Computed values

| Formula | Space group | Functional | Result |
|---|---|---|---|
| Sc3Si5 | P-62m | r2SCAN | resistivity at 300 K 42.0 μΩ cm |
| Y3Zn11 intermetallic | #71 | r2SCAN | root mean square Fermi speed 0.54 ×10⁶ m/s; coupling weighted logarithmic mean phonon energy 12 meV; coupling weighted root mean square phonon energy 15 meV; lambda times mean square phonon energy 96 meV²; phonon energy below which half of lambda lies 12 meV; highest phonon energy 30 meV |